Simulation summary

formula, space group, case, functional, ionisation energy [eV]
triclinic K₂H₇P₃O₉ (001) surface, #2, "KO₂ termination above K, from the bulk band edges", DFT-r2SCAN, 7.37
orthorhombic chlorate of potash (100) surface, #62, "O termination above Cl, from the bulk band edges", DFT-HSE06, 7.54
tetragonal SnMg₂SiP₄ (101) surface, #82, "a half layer of P termination above Mg, P and Sn, from the bulk band edges", DFT-r2SCAN, 5.07
Mn2SnS4, Cmmm, "(010) surface, ending in Mn2S2 over SnS2, from the bulk band edges", DFT-HSE06, 6.06
cubic Ti₃Zn₂O₈ (100) surface, -, "Zn termination above TiO₄, from the bulk band edges", DFT-HSE06, 8.01
tetragonal Bi₂GdO₄Cl (114) surface, #123, "BiO₂ termination above GdCl, from the bulk band edges", DFT-HSE06, 6.13
monoclinic AlAgTeS (110) surface, #9, "Ag termination above Te, from the bulk band edges", DFT-HSE06, 5.87
HgZn3S4, Pmn21, "(010) surface, ending in HgZnS over S, from the bulk band edges", DFT-HSE06, 6.55
tetragonal Bi₂Pd₄Zr₃Sb₂ (101) surface, #121, "Bi termination above Pd, from the bulk band edges", DFT-r2SCAN, 4.52
orthorhombic BeNaB₃O₆ (010) surface, #33, "O termination above Be, from the bulk band edges", DFT-HSE06, 8.49
orthorhombic Fe₂Sr₃O₅ (041) surface, #65, "a half layer of O termination above SrO, from the bulk band edges", DFT-HSE06, 4.02
monoclinic CdCu₂GeSeS₃ (010) surface, #8, "a half layer of CuS termination above CuS, from the bulk band edges", DFT-HSE06, 6.13